Simulation summary

Compound; Symmetry; Case; Theory; Remark; Result
HfRhNi2; P4/mmm, tetragonal; Rh-site Mn, 1 in 8; DFT-PBEsol; doubtful: two programs disagree under PBEsol; net μ_spin per cell 5.092 μB
Zn2Sn2NAs3; C2, monoclinic; As-site Si (site 1 of 2), 1 in 12; DFT (r2SCAN); -; "net μ_spin per cell 0.993 μB; largest atomic spin magnetic moment 0.239 μB"
selenium monosulfide; P2_12_12_1, orthorhombic; Se-site Sb (site 2 of 2), 1 in 16; r²SCAN+D3(BJ); -; "net μ_spin per cell 1 μB; largest atomic spin magnetic moment 0.272 μB"
VMoO5; P4/n; F substituting for O (1-fold site), 5% F; r²SCAN+D3(BJ); -; "net μ_spin per cell 5 μB; largest atomic spin magnetic moment 1.485 μB"